Computed values

formula, symmetry, case, theory, workfunction [eV]
TaMo2C, -, "film, in (11-20) orientation,, thickness ≈ 8 Å, indices referred to the ordered cell, V substituted for the outermost Mo", DFT (PBEsol), 3.7
Ni4Zn3Ge, I4/mmm, "(1 0 0) surface, 5.7 Å thick film", r2SCAN meta-GGA, 4.7
Cu2InSn, Pmmn, "(1 0 0) surface, 8.1 Å thick film", r2SCAN meta-GGA, 4.5
Y4C2Te, R-3m, "(11-20) surface, 5.5 Å thick film", DFT (PBEsol), 3.1
Hf3RhS6, R-3, "(11-20) surface, 6.1 Å thick film", r2SCAN meta-GGA, 4.9
In4SnTe5, I4/mmm, "(1 0 0) surface, 6.6 Å thick film", HSE06 hybrid DFT, 4.6
MgSc5N6, C2/m, "(010) surface, 14.2 Å film", r2SCAN meta-GGA, 4.3
YIn6, P4/nbm, "(1 0 0) surface, 9.8 Å thick film", r2SCAN meta-GGA, 4.0